beta-Ga2O3 in C2/m, (100) surface, 12.1 Å film
functional: revPBE+D3(BJ)
calculated minimum vertical band gap: 2.070 eV
experiment: bulk Ga2O3 (β, C2/m): smallest direct gap = 4.9 eV (ARPES)

trigonal ScInN₂ in P3m1
functional: PBE
volume per atom: 15.2 Å3/atom

rhombohedral YAlO₃ in R3̄c, (112̄0) surface plane, 7.9 Å thick film
functional: PBEsol
calculated bandgap energy: 3.95 eV

Cu6AlSn in Pmm2
functional: PBE
mass density: 8.064 g/cm³
mean NN distance: 2.599 Å
unit-cell parameter a: 4.289 Å
lattice constant b: 5.453 Å
unit cell dimension c: 4.639 Å
mean Sn–neighbor distance (12 nearest neighbors): 2.723 Å

orthorhombic In₂GaN₃ in Cmc2₁, (100) surface plane, 10.4 Å thick film
functional: LDA
E_surf: 1.73 J/m²

Pb2SSe in P4mm, (110) surface, 12.3 Å film
functional: HSE06
EA: 3.07 eV

tetragonal SnSiO₄ in I4₁/amd, (110) surface plane, 9.3 Å thick film
functional: revPBE+D3(BJ)
EA: 6.23 eV

hexagonal BN in P6̄m2, Si substituting for N (site 2 of 2), 1-in-18 replacement
functional: r2SCAN+rVV10
remark: doubtful: it includes the strain energy of another functional's geometry
substitutional energy: 8.89 eV

cubic ZnO in F4̄3m, (110) surface plane, 8.2 Å thick film
functional: PBE
IP: 5.96 eV
experiment: ZnO (P63mc): ionisation energy = 8 eV (approximate)

hexagonal NbMoSe₄ in P6̄m2, S substituting for Se (next to 3 Nb), 1-in-16 replacement
functional: PBE
remark: doubtful
density of states within about 0.4 eV of the Fermi energy: 0.385 states/eV per atom

hexagonal CrSi in P6₃/mmc, (112̄0) surface plane, 6.2 Å thick film
functional: SevenNet-0 (machine-learned potential)
E_surf: 0.31 J/m²

monoclinic InAl₅PAs₅ in Cm, neutral As vacancy (site 5 of 5), vs. pure elements, 36 atoms/cell
functional: r²SCAN
formation enthalpy: 3.81 eV

cubic PtInAl in F4̄3m, (110) surface plane, 6.6 Å thick film
functional: PBE
E_surf: 0.94 J/m²

cubic VB in Fm3̄m
functional: PBE
formation energy from the elements: -0.43 eV/atom
experiment: VB (Cmcm): formation enthalpy = -33.1 kcal/mol (298 K)

alpha-quartz SiO₂
functional: LDA
remark: doubtful: it includes the strain energy of another functional's geometry
formation energy from the elements: -3.04 eV/atom
experiment: formation enthalpy = -910.94 kJ/mol, or -3.1471 eV/atom (alpha quartz)

monoclinic In₄AlGaAs₆ in Cm
functional: RPBE
remark: doubtful: it includes the strain energy of another functional's geometry
formation energy from the elements: -0.29 eV/atom

monoclinic Hf₂SnS₃Se₃ in Cm, free-standing 2D crystal, 2 monolayers
functional: LAK
hole effective mass mh* harmonically averaged over directions: 0.273 m0

trigonal Co₃Ni₄Cu₃ in P3m1
functional: r²SCAN
remark: doubtful: it includes the strain energy of another functional's geometry
formation energy from the elements: 0.03 eV/atom

tetragonal Ti₂C in I4₁/amd, P substituting for C, 1-in-8 replacement
functional: PBEsol
unit-cell parameter a: 6.105 Å
unit cell dimension c: 8.703 Å
average distance from the dopant site to its 6 nearest neighbors: 2.306 Å
relative change in mean atomic volume: 3.858 %

rhombohedral MoRh in R3̄m, -1% biaxial strain in the (0001) plane ({111} of the parent cubic lattice)
functional: PBEsol
density of states within about 0.4 eV of the Fermi energy: 0.943 states/eV per atom

tetragonal HfZrO₄ in I4₁/a
functional: MACE-MPA-0 (machine-learned potential)
volume per atom: 11.5 Å3/atom

monoclinic SnSi₉ in Cm, neutral Si vacancy (site 8 of 9), Sn-rich case, periodic cell with 30 atoms
functional: MACE-MPA-0 (machine-learned potential)
formation enthalpy: 2.64 eV

cubic Cu₃AgI₄ in P4̄3m
functional: r²SCAN
remark: doubtful: it includes the strain energy of another functional's geometry
mixing enthalpy with respect to F4̄3m CuI and F4̄3m AgI: 10.54 meV per atom

orthorhombic HfSn₃Si₂Ge₂O₁₆ in Pmm2
functional: HSEsol
remark: doubtful: it includes the strain energy of another functional's geometry
mixing enthalpy with respect to Immm Sn₂SiGeO₈ and Immm Hf₂SiGeO₈: 5.560 meV per atom

rhombohedral Y₂GeI₂ in R3̄m, free-standing 2D crystal, layer count 1
functional: LDA
EA: 4.65 eV

monoclinic Ga₃Al₂As₄Sb in Cm
functional: PBEsol
calculated energy gap between occupied and unoccupied states: 0.030 eV

CdCl2-type CoCl₂ in R3̄m, free-standing 2D crystal, layer count 1
functional: LDA+U
remark: doubtful: the run may have ended in a false, metastable or unconverged electronic or spin state
max. atomic spin moment ms: 2.514 μ_B

rhombohedral RuPd₂Bi₃ in R3̄c
functional: PET-OMat-S (machine-learned potential)
c44: 43.66 GPa
frequency of the highest optical mode at Γ in the computed cell: 176.3 1/cm
polycrystalline Poisson's ratio ν (Hill average): 0.345
longitudinal wave velocity of the polycrystalline aggregate: 3.394 km s⁻¹
isotropic aggregate VS: 1.652 km s⁻¹
Debye temperature ΘD from the average sound velocity: 196.0 K

rhombohedral Ta₃Nb₂C₅ in R3̄m, neutral Nb vacancy, vs. pure elements, 40 atoms/cell
functional: r²SCAN
formation enthalpy: 4.21 eV

Al2InN3 in Cmc21
functional: MACE-MPA-0 (machine-learned potential)
bulk modulus: 173 GPa

monoclinic GeSiO₄ in C2, (001) surface plane, 6.3 Å thick film
functional: HSE06@PBE
EA: 4.77 eV

monoclinic AuAlAsBr in Cc, (010) surface plane, 18.2 Å thick film
functional: PBEsol
E_surf: 0.32 J/m²